Computed values

At the r2SCAN ΔSCF on r2SCAN+rVV10 geometries level, a Cl atom (bonded to Si of the surface) of reacted SiMe3Cl (split into C3H9Si (on Ge) and Cl (on Si)) on bare Si0.5Ge0.5(100), with buckled dimers (p(2×2)) (coverage 0.82 per nm²) (remark: its lab check passed, but had no case like this; one random arrangement of the alloy; other products may be lower) shows a Cl 2p3/2 binding energy (referenced to the vacuum level of the adsorbate-free surface, calibrated to one measured line) of 203.91 eV.